1. freestanding (001)-oriented Hf0.5Zr0.5O2 thin film 8 cation layers thick, cut from the ferroelectric orthorhombic Pca2_1 phase, c-axis bulk polarization, alternating hafnium and zirconium planes, uncovered surfaces, face polarity assigned as cut: r2SCAN on r2SCAN+rVV10 geometries (remark: not checked against measurements) ΔE_bulk of the parent phase relative to the m-phase (P21/c) 55.3 meV per cation
2. freestanding (011)-oriented ZrO2 thin film 8 cation layers thick, cut from the ferroelectric orthorhombic Pca2_1 phase, polar c axis, bare surfaces, positive and negative faces defined by the polarization before relaxation: r2SCAN on r2SCAN+rVV10 geometries (remark: not checked against measurements) ΔE_bulk of the parent phase relative to the m-phase (P21/c) 50.0 meV per cation
3. freestanding (011)-oriented HfO2 thin film 8 cation layers thick, cut from the ferroelectric orthorhombic Pca2_1 phase, polar axis c, with 1 × (O²⁻ added on the positive face and O²⁻ taken off on the negative face) per 37 Å² cell: PBEsol on r2SCAN+rVV10 geometries (remark: not checked against measurements) ΔE_bulk of the parent phase relative to the m-phase (P21/c) 60.0 meV per cation